Simulation summary

Calculations on Al(CH3)ClI adsorbed on Al-terminated θ-CuAl2(001) with rev-vdW-DF2 yield a d_Al–I of the adsorbed species of 2.75 angstrom.